Calculated properties

Q: What does r2SCAN+rVV10 give for the reaction O-AlMeCl* + N2H4 → O-AlCl(NHNH2)* + CH4 (co-reactant's ligand exchange; following O-H* + AlMe2Cl → O-AlMeCl* + CH4; the grafted Al is bonded to one O and one OH of the surface) on (101)-oriented alpha-cristobalite SiO2 with a silanol number of 4.9 OH/nm2 (all single silanols) (periodic cell with a 1.63 nm² cross section)?
A: The TS bond length of the new Al-N bond is 1.92 Å, the TS bond length of the new H-O bond is 1.71 Å, the TS bond length of the new H-C bond is 1.26 Å, the saddle-point distance R(N···H) of the bond broken in the reaction is 1.05 Å, the saddle-point distance R(O···H) of the bond broken in the reaction is 1.42 Å and the saddle-point distance R(Al···C) of the bond broken in the reaction is 2.06 Å.